Ti₆V₂C₅ (R3̄m, #166) by PBE => total magnetic moment per atom 0.0 Bohr magnetons per atom
VNF (Cmmm, #65) by r2SCAN+D3(BJ) (remark: not the ground state) => total magnetic moment per atom 0.3 Bohr magnetons per atom
CoAuCu (P3m1, #156), at 7.5 GPa by PW91 => total magnetic moment per atom 0.0 Bohr magnetons per atom
rhodochrosite (MnCO₃) (R3̄c, #167) by rSCAN (remark: not the ground state) => total magnetic moment per atom 1.0 Bohr magnetons per atom
Co2AsBr (P3m1), at 4 GPa by rVV10 => total magnetic moment per atom 0.4 Bohr magnetons per atom
CoNiCu (P3m1) by PBEsol => total magnetic moment per atom 0.7 Bohr magnetons per atom
TaVSe₅ (I4mm, #107) by PBEsol => total magnetic moment per atom 0.0 Bohr magnetons per atom
KLaCrO₄ (Cmme, #67) by r2SCAN => total magnetic moment per atom 0.0 Bohr magnetons per atom
VSnS₄, free-standing 2D crystal, -2% uniaxial strain in its plane, at right angles to a shortest lattice vector by HSE06 => total magnetic moment per atom 0.2 Bohr magnetons per atom
Fe5Co2PdNi2 (P4/mmm), at 4 GPa by PBE => total magnetic moment per atom 1.9 Bohr magnetons per atom
V3ReS8 (P-6m2), at 0.5 GPa by PBE+D3(BJ) => total magnetic moment per atom 0.2 Bohr magnetons per atom
rutile VO₂ (P4₂/mnm, #136) by PBEsol => total magnetic moment per atom 0.3 Bohr magnetons per atom